First-principles data

the HgMgTe2 (110) surface in I-42d (13.7 Å thick film) was studied in r2SCAN, where its ionization energy equals 5.61 eV.
the Na2CsH2F (010) surface in Immm (4.6 Å thick film) was studied in HISS+SOC, where its ionization energy equals 5.14 eV.
Within HLE17, the AcCsS2 (11-20) surface in R-3m (11.1 Å thick film) is found to have an ionization energy of 4.85 eV.
Within optB88-vdW, the InGaAs2 (110) surface in Pmc2_1 (7.2 Å thick film) is found to have an ionization energy of 5.09 eV.
Within TM, the HgBeS2 (100) surface in Pna2_1 (16.0 Å thick film) is found to have an ionization energy of 6.03 eV.
the AlGaNAs (100) surface in Pmn2_1 (13.9 Å thick film) was studied in LDA, where its ionization energy equals 4.96 eV.
The (010) surface of SrSnS2 in Pmn21 (11.8 Å film) was studied in MS-B86bl, where its ionization energy equals 2.56 eV.
A nanosheet of MnS2 in R-3m (4-layer stack) was studied in HSE06, where its ionization energy equals 5.98 eV.
Within HSE06, a nanosheet of PdTeO3 in P2_1/m (1L) is found to have an ionization energy of 5.60 eV.
Within TASK, the (11-20) surface of LiSrP in P63/mmc (10.9 Å film) is found to have an ionization energy of 3.23 eV.
A nanosheet of Hf3Se4Te2 in C2/m (1L) was studied in optB88-vdW, where its ionization energy equals 5.21 eV.
Within PBEsol, the (110) surface of BNbO4 in F-43m (8.1 Å film) is found to have an ionization energy of 6.05 eV.
Within TM, the SnNa4Se4 (001) surface in P-42_1c (3.6 Å thick film) is found to have an ionization energy of 5.56 eV.
Within HSE06, the RhNaS2 (11-20) surface in P-3m1 (7.2 Å thick film) is found to have an ionization energy of 5.31 eV.
the CuAsSe (100) surface in Pnma (5.8 Å thick film) was studied in r²SCAN+SOC, where its ionization energy equals 4.52 eV.
A neutral Cl vacancy in a sheet of CoCl3 (32-atom cell) was studied in HISS (remark: doubtful), where its ionization energy equals 8.39 eV.
V_F^× (site 5 of 6) in a sheet of MnAs2F12 (supercell of 45 atoms) was studied in r2SCAN (remark: doubtful), where its ionization energy equals 7.75 eV.
the Zn3STe2 (010) surface in Imm2 (12.4 Å thick film) was studied in WC, where its ionization energy equals 5.13 eV.
Within HSE12s, the (10-10) surface of Al3As2Sb in P63mc (3.6 Å film) is found to have an ionization energy of 5.57 eV.
Within SOGGA, the SnSr2 (001) surface in Pnma (15.0 Å thick film) is found to have an ionization energy of 2.54 eV.
Within HSE06, the CrLaS3 (010) surface in Pnma (3.8 Å thick film) is found to have an ionization energy of 5.78 eV.
The (010) surface of KSnH in P21/m (9.2 Å film) was studied in r2SCAN, where its ionization energy equals 3.14 eV.
the AlInTe3 (010) surface in Cc (6.4 Å thick film) was studied in N12-SX, where its ionization energy equals 5.64 eV.
A (100)-oriented film of AgMgRbTe2 (~9 Å thick, outermost Te replaced by Se) was studied in PBEsol+D3, where its ionization energy equals 4.07 eV.
The (010) surface of KTl2Br3 in Immm (9.8 Å film) was studied in HSE06, where its ionization energy equals 6.08 eV.
A sheet of SiS in Cmc21 (1 layer) was studied in r²SCAN+D3(BJ), where its ionization energy equals 5.16 eV.
Within HISS, a (110)-oriented film of PdBaTe (with a thickness of about 11 Å, orientation given in the ordered crystal's own axes) is found to have an ionization energy of 3.86 eV.
A (11-20)-oriented film of CuMgAs (with a thickness of about 8 Å, orientation given in the ordered crystal's own axes) was studied in r2SCAN, where its ionization energy equals 4.47 eV.
Within GAM, the ZnCdMgSe3 (10-10) surface in P6_3mc (3.6 Å thick film) is found to have an ionization energy of 5.57 eV.
Within sX-LDA, the Ag3CsSe2 (100) surface in C2/m (22.8 Å thick film) is found to have an ionization energy of 4.43 eV.
Within HSE06+D3, a nanosheet of InSbSe3 in P3m1 (1L) (remark: doubtful) is found to have an ionization energy of 5.57 eV.
Te_Se in a sheet of Mg2SeI2 (on 1 of 7 sublattice sites) was studied in PBEsol, where its ionization energy equals 6.10 eV.